{"compound": "reaction Ru(CH2CHCHCH2)(PhEt)* + O* → Ru(cyclo[C(CHCH3)CHCHCHCHCH])(CH2CHCHCH2)* + OH* on Ru(0001)", "system": "PhEt: ethylbenzene", "method": "r2SCAN+rVV10//rev-vdW-DF2", "remark": "the same calculation in rev-vdW-DF2 missed its lab check; the barrier may be too low, as DFT didn't follow the whole path", "reaction barrier referenced to the separately adsorbed reactants [eV]": 1.73}
{"compound": "reaction RhF₆* + Zn* → RhF₅* + ZnF* on the Rh(111) surface", "method": "RPBE//rev-vdW-DF2", "remark": "the path may rise further; a lower minimum lies just before the saddle; only an estimate, as no saddle converged; the top lies below the separated reactants or products", "reaction barrier referenced to the separately adsorbed reactants [eV]": -0.13}
{"compound": "reaction Mo(PhEt)* + O* → Mo* + cyclo[C(CH2CH3)(O)CHCHCHCHCH]* on Mo(321)", "system": "PhEt: ethylbenzene", "method": "rev-vdW-DF2", "remark": "this method missed its lab check; the saddle is only one stage's, and another may be higher; the barrier may be too low, as DFT didn't follow the whole path; DFT didn't follow the whole path", "reaction barrier referenced to the separately adsorbed reactants [eV]": 2.45}